Crystal; Symmetry; Case; Method; Remark; Result
GdGa2; P6/mmm; +3% strain applied along the [1-100] axis; DFT-r2SCAN; -; "density of states within about 0.2 eV of the Fermi energy 0.369 states/eV per atom; average band velocity magnitude at E_F 6.321 10⁵ m/s; degree of spin polarisation around E_F -7.58 %; maximum local spin moment 6.875 μ_B; strain energy E_s 9.678 meV atom⁻¹; longitudinal stress in uniaxial tension (+) or compression (−) 4.867 GPa"
MgCrO3; Cmcm; -; DFT-PBEsol; -; "density of states within about 0.2 eV of the Fermi energy 0.729 states/eV per atom; degree of spin polarisation around E_F 98.83 %; maximum local spin moment 1.876 μ_B"
Sc4Bi2SeS; I-4m2; in the In4Bi2SeS lattice; OFR2; -; density of states within about 0.2 eV of the Fermi energy 0.683 states/eV per atom
Sn2Se3; R-3m; -; optB86b-vdW; -; density of states within about 0.2 eV of the Fermi energy 0.179 states/eV per atom
Dy2CuGa; P4/mmm; -; LDA+U; not the ground state; "density of states within about 0.2 eV of the Fermi energy 0.856 states/eV per atom; average band velocity magnitude at E_F 2.733 10⁵ m/s; degree of spin polarisation around E_F 11.62 %; maximum local spin moment 5.020 μ_B"
Sr3SiO; Pm-3m; in the Ca3SiO lattice; vdW-DF-C09; -; density of states within about 0.2 eV of the Fermi energy 0.044 states/eV per atom
HfZr2N; Cmc21; -4.5% biaxial strain in the (010) plane; DFT-PBEsol; -; "density of states within about 0.2 eV of the Fermi energy 0.661 states/eV per atom; strain energy E_s 63.73 meV atom⁻¹; direction-averaged in-plane stress σ_ip (positive for tension) -13.70 GPa"
TaAl; Pm-3m; -; DFT-PBEsol; -; density of states within about 0.2 eV of the Fermi energy 0.923 states/eV per atom
Sc6MgZnO2; Fm-3m; (110)-plane biaxial strain: +0.8%; r²SCAN+D3(BJ); -; "density of states within about 0.2 eV of the Fermi energy 0.479 states/eV per atom; strain energy E_s 1.573 meV atom⁻¹; direction-averaged in-plane stress σ_ip (positive for tension) 1.834 GPa"
Zr2HfPdSi4; Pm; +2.4% strain applied along the [100] axis; DFT-PBEsol; -; "density of states within about 0.2 eV of the Fermi energy 0.371 states/eV per atom; strain energy E_s -0.103 meV atom⁻¹; longitudinal stress in uniaxial tension (+) or compression (−) -0.066 GPa"
Au3Pd; I4/mmm; in the Au3Cu lattice; DFT-PBEsol; -; "density of states within about 0.2 eV of the Fermi energy 0.309 states/eV per atom; G_Hill 45.88 GPa; Young's modulus (Voigt–Reuss–Hill average) 128.9 GPa; elastic tensor component C11 259.6 GPa; elastic tensor component C12 216.7 GPa; elastic tensor component C13 203.3 GPa"
Sr5Ag; P4/mmm; -; DFT-PBEsol; -; density of states within about 0.2 eV of the Fermi energy 0.927 states/eV per atom